Crystal; Symmetry; Case; Theory; Remark; Result
tantalum carbide; Fm3̄m; solute Sb atoms, rich limits from the elemental reference phases or the onset of spontaneous vacancy formation, neglecting secondary compound phases; PBEsol on r²SCAN geometries; the same calculation in r2SCAN missed its lab check; "Q (V_Ta mechanism, equilibrium, Ta-rich, from the most stable site) 8.54 eV; C-rich equilibrium activation enthalpy of diffusion via V_Ta, with its most stable site as the zero of energy 8.11 eV"
α-Al2O3; R-3c; N on O's site next to Y on Al's site, charge 0, spin 1/2, about C1 symmetry, nucleus: O with 4 Al at 1.86 to 1.98 Å, 2.63 Å from the atom with the most spin; PBEsol on HSE06 geometries; -; "isotropic hyperfine parameter a for ¹⁷O -10.1 MHz; ¹⁷O anisotropic HFCC A_aniso (A∥ = A_iso + 2A_aniso) -6.73 MHz; eQV_zz/h at the ¹⁷O nucleus 2.12 MHz; local spin population from Voronoi analysis 0.040 electrons"
tungsten; Im3̄m; [011̄]-oriented step edge, as found on vicinal surfaces inclined toward (111), on the (211) face, unreconstructed monolayer-high step modeled by a (433) vicinal slab with 6.4 Å terraces, at the W site having 12 neighbors within a radius of 3.28 Å; PBEsol; -; "displacement Δz from the ideal bulk site along the outward normal of the vicinal surface 0.01 Å; average change from bulk in the lengths of bonds to neighboring atoms -1.3 %; centre of gravity of the occupied d states referenced to the Fermi energy -2.78 eV"
gas-phase ion-pair formation e⁻ + Sn(MeCp)2 → Sn(MeCp)⁺ + MeCp⁻ + e⁻; -; -; ωB97M-V//ωB97X-D3(BJ); not checked against measurements; thermochemical onset at 0 K 6.04 eV